Calculated properties

Q: What does RPA@r2SCAN give for Ti2NbV2Fe intermetallic (C2/m)?
A: The energy of mixing ΔE_mix (reference states: Ti2V3Fe and Ti2Nb3Fe, both in space group R-3m) is 16.96 meV/atom.